Calculated properties

Formula & Case & Method & Result \\
\hline
SiO2(101) surface (α-cristobalite) bearing 4.9 OH/nm² as single silanols & reaction Ge-O-H* + HfCl4 → Ge-O-HfCl3* + HCl (next cycle's ligand exchange; following O-H* + GeCl4 → O-GeCl3* + HCl and then O-GeCl3* + H2O → O-GeCl2(OH)* + HCl and then O-GeCl2(OH)* + H2O → O-GeCl(OH)2* + HCl and then O-GeCl(OH)2* + H2O → O-Ge(OH)3* + HCl; the grafted Ge is bonded to one O of the surface), cell cross-section 1.63 nm² parallel to the surface & r²SCAN+rVV10 & R(H-Cl) in the transition-state geometry, new bond 1.39 Å; R(Hf-O) in the transition-state geometry, new bond 2.05 Å; TS bond length of the O–H bond that is cleaved 1.53 Å; TS bond length of the Hf–Cl bond that is cleaved 2.69 Å; lower bound on the size of the imaginary frequency along the reaction coordinate at the TS 388 cm-1 \\
Si(100)-2×1 with both atoms of every dimer capped by a single H & reaction Si-H* + HfCl4 → Si-HfCl3* + HCl (ligand exchange on a hydrogen-ended surface), cell cross-section 1.18 nm² parallel to the surface & r²SCAN+rVV10 & R(H-Cl) in the transition-state geometry, new bond 1.36 Å; R(Hf-Si) in the transition-state geometry, new bond 2.75 Å; TS bond length of the Si–H bond that is cleaved 2.22 Å; TS bond length of the Hf–Cl bond that is cleaved 2.77 Å; lower bound on the size of the imaginary frequency along the reaction coordinate at the TS 233 cm-1 \\